First-principles data

PBEsol predicts that the (100) face of orthorhombic SrAg$_2$In$_5$ intermetallic (Immm) (11.0 Å thick) has a work function φ of 3.99 eV.
HSE06 predicts that the (11$\bar{2}$0) face of hexagonal SrHgPb intermetallic (P6$_3$mc) (5.0 Å thick) has an IP of 3.45 eV.
LDA predicts that a sheet of Bi5SbS2Te7 (Cm) (1 layer) has a calculated lowest direct bandgap of 0.976 eV.
rVV10 predicts that rhombohedral copper tin chloride (Cu$_2$SnCl$_6$) (R$\bar{3}$) has a lowest optical phonon frequency at Γ (imaginary shown as negative) of 56.53 cm⁻¹.
PBEsol predicts that WTi2VC4 (C2/m) has a bulk modulus B$_0$ of 313 GPa.
PBEsol gives the (10$\bar{1}$1) face of rhombohedral Ce2 F4 Se1 (R$\bar{3}$m) (7.0 Å thick) a magnetic moment of 0.29 μB per atom.
HSE06 predicts that tetragonal Cu2 Ga1 Hf2 In1 Pd2 (P$\bar{4}$m2) has a density of states within about 0.4 eV of the Fermi energy of 0.277 states/eV per atom.
PBEsol predicts that Br$_{\mathrm{O}}$ (6-fold site) in tetragonal barium zirconium oxide (BaZrO$_3$) (I4/mcm) (1 out of 24) has an energy of substitution of 5.46 eV.
HSE06 predicts that the (010) face of orthorhombic Ag2 Se2 Sn1 Te1 (Cmc2$_1$) (11.3 Å thick) has a calculated band gap of 1.39 eV.
BEEF-vdW predicts that the (100) face of tetragonal Ti$_5$MoCu$_2$ intermetallic (I4/mmm) (11.1 Å thick) (remark: doubtful: it includes the strain energy of another functional's geometry) has a surface energy σ of 1.95 J/m².
r2SCAN predicts that Fe substituting for Mn (next to 1 Ag, 5 Mn and 8 Pd) in Mn4Pd5Ag (P4/mmm) (12.5% Fe) (remark: not the ground state) has a density of states within about 0.4 eV of the Fermi energy of 0.399 states/eV per atom, a spin polarization near the Fermi level of -35.73 %, a net spin magnetic moment per cell of 36.06 μB and a largest on-site spin moment of 4.266 μB.
WC predicts that the (11$\bar{2}$0) face of rhombohedral AgCu intermetallic (R$\bar{3}$m) (8.3 Å thick) (remark: doubtful: it includes the strain energy of another functional's geometry) has a surface energy σ of 1.30 J/m².
AM05 predicts that a neutral Ca interstitial in Ca4Sb2S (I-42d) (28-atom cell, from the pure elements) (remark: doubtful: it includes the strain energy of another functional's geometry) has a ΔE$_f$ of 2.65 eV.
r2SCAN gives the (100) face of tetragonal C1 N1 Ti2 W2 (I$\bar{4}$m2) (6.3 Å thick) a density of states within about 0.2 eV of the Fermi energy of 0.619 states/eV per atom.
PBEsol predicts that trigonal S1 Te5 Zn6 (P31m) has a reciprocal of the direction-averaged inverse hole effective mass of 0.239 m_e and an enthalpy of mixing ΔH$_{mix}$ from the P63mc end members ZnTe and ZnS of 18.44 meV per atom.
MACE-MPA-0 (machine-learned potential) gives rhombohedral Br2 Cs1 I1 (R$\bar{3}$m) (remark: without LO-TO splitting) a highest optical phonon frequency at Γ of 176 cm⁻¹.